DFT results

In₂PdAu₃Sn₃ in P3m1; hybrid DFT (HSE06); formation energy: -0.20 eV/atom
BePb₃Te₃S in R3m; hybrid DFT (HSE06) (remark: doubtful: it includes the strain energy of another functional's geometry); formation energy: -0.35 eV/atom
La₂PdAl in P4/mmm; DFT (r2SCAN) (remark: doubtful: it relaxed to a cell whose proportions differ from the given one's by over 8%); formation energy: -0.52 eV/atom
RbAgCu₂H₄ in F4̄3m; DFT (PBEsol); formation energy: 0.22 eV/atom
VGe₂ in I4/mmm; DFT (r2SCAN); formation energy: -0.09 eV/atom
FePdP in P4/nmm; DFT (PBEsol); formation energy: -0.60 eV/atom
IrNi₇ in Fm3̄m; DFT (r2SCAN) (remark: doubtful: it includes the strain energy of another functional's geometry); formation energy: 0.01 eV/atom
YHf₄Fe₅ in P4/mmm; DFT (r2SCAN); formation energy: -0.04 eV/atom
RuCo₄Si₅ in Cmmm; DFT (r2SCAN) (remark: doubtful: it includes the strain energy of another functional's geometry); formation energy: -0.34 eV/atom
ThSF₂ in Pmmn; DFT (r2SCAN); formation energy: -3.69 eV/atom
La₃TiO in Pm3̄m; hybrid DFT (HSE06) (remark: doubtful: it includes the strain energy of another functional's geometry); formation energy: -0.92 eV/atom
AgGaSe₂ in P3m1; PET-MAD-S 1.6 (machine-learned potential); formation energy: -0.38 eV/atom [observed: AgGaSe2 (I-42d): formation enthalpy = -239.4 kJ/mol (298 K, EMF)]
SrLaZnNbO₆ in P1; MACE-MPA-0 (machine-learned potential); formation energy: -2.86 eV/atom
V₄Ni₃Co in P4/mmm; optPBE-vdW (remark: doubtful: it includes the strain energy of another functional's geometry); formation energy: -0.04 eV/atom
NbVB6 in Cm; TPSS (remark: doubtful: it includes the strain energy of another functional's geometry); formation energy: -0.43 eV/atom
C₁₂H₁₆CdN₂Se₈ in C2/m; r²SCAN+D3(BJ)-ATM; formation energy: 0.06 eV/atom